PBEsol predicts that HfInSe2 [R3m] has an enthalpy of formation of -0.94 eV/atom.

LDA gives a two-dimensional crystal of PtSnMoS₆ [P312, #149] (1 ML) a conduction band minimum below the vacuum level of 5.65 eV.

r2SCAN gives the point defect Al_Ga (5-fold site) in Sr₃Mg₃Ga₈ [C2/m, #12] (1 in every 16 substituted) a lattice parameter along the a axis of 14.54 Å, a b-axis length of 10.02 Å, a lattice parameter c of 4.477 Å, an average distance from the impurity site to the 5 nearest atoms of 2.705 Å and a volume change per atom of 0.311 %.

rev-vdW-DF2 gives the point defect As_Te (site 2 of 2) in Ag₂ZnSnSTe₃ [Cm, #8] (1 in every 12 substituted) (remark: doubtful: it includes the strain energy of another functional's geometry) a substitution energy E_sub of 0.60 eV.

BEEF-vdW gives Ga₄N₃P(11-20) surface [R3m, #160] (6.7 Å slab) a VBM depth below vacuum of 5.45 eV.

r2SCAN gives the point defect Sn_Zr in Y₃Zr₂N₄ [P-3m1, #164] (1 in every 8 substituted) a density of states within about 0.4 eV of the Fermi energy of 0.391 states/eV per atom.

HSE06 gives Sr₄BiTe₂Br(100) surface [I4/mmm, #139] (6.6 Å slab) a VBM depth below vacuum of 4.17 eV.

PET-OMat-S (machine-learned potential) gives the (010) surface of Pd5Ni4 [Immm] (8.0 Å film) a γ_surf of 1.92 J/m².

HSE06+D3(BJ) predicts that Br substituting for Se in TaW3S6Se2 [Pmm2] (1 in 4) has a density of states within about 0.4 eV of the Fermi energy of 0.116 states/eV per atom.

HSE06 predicts that Sn₂Si₄CGe₅ [R3, #146] has a density of states within about 0.4 eV of the Fermi energy of 0.043 states/eV per atom.

r2SCAN+D3(BJ)+SOC predicts that La₃ZnIn₂(10-10) surface [P-3m1, #164] (14.1 Å slab) has a density of states within about 0.2 eV of the Fermi energy of 0.859 states/eV per atom.

DSH gives Al₃BP₂As₂ [Pmm2, #25] a calculated largest eigenvalue gap in the neighborhood of the Fermi level of 1.666 eV and a calculated E_LUMO − E_HOMO of 1.666 eV.

r2SCAN predicts that CoPTe(010) surface [P2₁/c, #14] (11.5 Å slab) has a γ_surf of 1.06 J/m².

r2SCAN+rVV10 predicts that Fe₂Al(110) surface [I4₁/amd, #141] (5.0 Å slab) has a density of states within about 0.2 eV of the Fermi energy of 0.520 states/eV per atom, a degree of spin polarisation around EF of -42.41 % and a largest local magnetic moment (spin contribution) of 2.965 μ_B.

HSE06 gives a neutral Na-on-Sn antisite (6-fold site) in KNaSn2Cl6 [R3] (30-atom cell, from the pure elements) an E_form of -0.90 eV.

HSE06 gives the point defect Se_N (site 6 of 6) in HfZr₄NbN₆ [P3m1, #156] (1 in every 18 substituted) a substitution energy E_sub of 3.23 eV.

HSE06 gives Ge substituting for Ga in HfTaGaC [P-3m1] (1 in 8) a substitution energy E_sub of -0.04 eV.

vdW-DF2 predicts that the point defect Zn_Ag× (site 1 of 7) in AuAg₁₄Zn [Amm2, #38] (32 atoms per supercell, pure elements as reference) (remark: doubtful: it includes the strain energy of another functional's geometry) has an E_form of -0.28 eV.

MACE-MPA-0 (machine-learned potential) predicts that a neutral Cl vacancy in TlGeVCl6 [P312] (27-atom cell, from the pure elements) has an E_form of 1.98 eV.

r2SCAN predicts that the (11-20) surface of Ti2VC [P63/mmc] (5.9 Å film) has a work function φ of 3.19 eV.

PBEsol predicts that the point defect Pb_Na (site 3 of 3) in Na₃InCl₆ [R3, #146] (1 in every 9 substituted) has a substitution energy E_sub of 2.69 eV.

r2SCAN gives Zr₇C₂N₅ [C2/m, #12] a lattice parameter along the a axis of 5.668 Å, a b-axis length of 3.272 Å and a lattice parameter c of 18.76 Å.

r2SCAN predicts that the point defect Va_Pt× (next to 4 Pd, 6 Pt and 2 Zn) in Pt₅Pd₂Zn [C2/m, #12] (32-site supercell) has a density of states within about 0.4 eV of the Fermi energy of 0.967 states/eV per atom.

PBEsol predicts that the point defect Va_Cd× (site 3 of 3) in ordered Cd₀.₇₅Zn₀.₂₅Te [Pm, #6] (32-site supercell) has a calculated largest eigenvalue gap in the neighborhood of the Fermi level of 0.802 eV and a calculated E_LUMO − E_HOMO of 0.000 eV.